ordered Ta0.5Nb0.5P2 (Cm) | DFT (PBEsol) | compression modulus: 172 GPa